First-principles data

monoclinic Cu<sub>3</sub>In<sub>2</sub>GaO<sub>6</sub> (C2/m)
functional: WC
energy relative to the composition-weighted average of CuGaO<sub>2</sub> and CuInO<sub>2</sub> in their R-3m forms: 13.43 meV/atom